formula & space group & case & method & calculated energy gap [eV] & measured \\
\hline
rhombohedral titanium indium nitride Ti$_2$InN & R3m & (11-20) slab, t$_{film}$ = 9.1 Å & vdW-DF3-opt1 & 0.00 & bulk Ti2InN (Cr2AlC type, P63/mmc): band gap 0 eV (a metal, no gap) \\
Sc5Si2Te2 & Cmce & (110) surface, 12.9 Å film & GGA-PBEsol & 0.00 & - \\
CaMgIn & Pnma & (001) surface, 13.1 Å film & HSE & 0.00 & - \\
tetragonal CuAuSn intermetallic & I4/mmm & - & GGA-PBEsol & 0.00 & - \\